| Compound | Space group | System | Functional | Remark | Result |
|---|---|---|---|---|---|
| monoclinic NiAl2S4 | C2/m | - | MACE-MPA-0 (machine-learned potential) | - | volume 16.7 Å³/atom |
| tetragonal YFeCd5 | P4/mmm | -1.6% biaxial strain in the (110) plane | HSE12 | not the ground state | magnetization M 0.00 μB per atom |
| rhombohedral ordered Ba0.5Ca0.5Se0.5Te0.5 | R3m | - | PET-MAD-S 1.6 (machine-learned potential) | without LO-TO splitting | maximum zone-center phonon frequency (no LO-TO splitting) 199 cm-1 |
| orthorhombic ordered In0.75Al0.25Sb0.25P0.5As0.25 | Ima2 | -2% biaxial strain in the (001) plane | HSE06 | - | theoretical band gap Eg 0.71 eV |